Computed values

Crystal, Space group, Case, Theory, Remark, Result
α-CaF2(111)/rhombohedral RbHoO2(10-14) interface, -, -, r2SCAN+rVV10, -, work of separation 0.621 J/m²; shortest distance across 2.38 Å; interface dipole 1.24 eV
Al0.4375Ga0.5625N/Al0.6875Ga0.3125N heterojunction on a (10−10) AlN substrate, -, -, HSE06 with spin–orbit coupling, -, electron barrier from the first layer into the second 0.292 eV; calculated first layer's gap 4.33 eV; calculated second layer's gap 4.86 eV
trigonal MgI2(0001)/trigonal HfS2(0001) interface, -, -, r2SCAN+rVV10 with HSE06 band edges, -, valence offset (film less substrate) 0.0336 eV; conduction offset (film less substrate) 2.33 eV
cubic CoO(100)/B1 MgO(100) interface, -, -, r2SCAN+rVV10 with HSE06 band edges, -, valence offset (film less substrate) 1.84 eV; conduction offset (film less substrate) -1.24 eV
YHfZr7Al3, No. 65, -, r²SCAN, -, density 6.37 g/cm³; energy above competing phases 57 meV/atom; cohesive energy 5.34 eV/atom; states at Fermi level 0.90 per eV per atom
cubic FeS2(100)/cubic C(100) interface, -, -, r2SCAN+rVV10, -, shortest distance across 1.78 Å
Mg3Zn2In5N5S5, No. 26, carriers: electrons, "HSE06 with spin-orbit coupling where it matters, over all directions", -, mean electron effective mass 0.23 electron masses
"α-CaF2(110)/hexagonal LaBr3(11-20) interface, fit 2", -, -, r2SCAN+rVV10, -, work of separation 0.171 J/m²; shortest distance across 2.99 Å; interface dipole 0.0765 eV
cubic LiBr(100)/trigonal CaZn2P2(10-11) interface, -, -, r2SCAN+rVV10 with HSE06 band edges, -, valence offset (film less substrate) -2.87 eV; conduction offset (film less substrate) 1.76 eV
"cubic SrO(100)/tetragonal BaO2(001) interface, fit 2", -, -, r2SCAN+rVV10, -, work of separation 0.444 J/m²; shortest distance across 2.56 Å; interface dipole -0.0956 eV
tetragonal BaSrTi2O6(100) [perovskite (110)]/cubic CdTe(110) interface, -, -, r2SCAN+rVV10 with HSE06 band edges, -, valence offset (film less substrate) -2.29 eV; conduction offset (film less substrate) -0.277 eV
PbGa4O8, No. 12, -, HSE, -, calculated band gap 3.04 eV
In0.25Ga0.75Sb/In0.125Ga0.875Sb on GaSb(001), -, -, HSE06 with spin–orbit coupling, -, electron barrier from the first layer into the second 0.0197 eV; hole barrier from the first layer into the second 0.0335 eV; calculated first layer's gap 0.400 eV; calculated second layer's gap 0.453 eV
rhombohedral NiCl2(0001)/rhombohedral InF3(01-12) interface, -, -, r2SCAN+rVV10, -, work of separation 0.244 J/m²; shortest distance across 3.05 Å; interface dipole -0.159 eV
Pnma Cr3C2(100) on R-3m CuAlO2(01-12), -, -, r2SCAN+rVV10, this method failed a lab check: work of separation, work of separation 2.28 J/m²
"tetragonal HfH2(112) on hexagonal AlN(10-10), fit 2", -, -, r2SCAN+rVV10 with HSE06 band edges, this method failed a lab check: a barrier's change between two metals on one substrate, electron barrier 1.83 eV; hole barrier 3.81 eV